Calculated properties

- interstitial H in amorphous InGaZnO4 (cooled at 270 K/ps), mean over sites: HSE06 (remark: a learned potential made the glass; not checked against measurements; in r2SCAN it would probably ionise first at some sites) lowest single-hop barrier (charge -1, H moves among the metals) 0.84 eV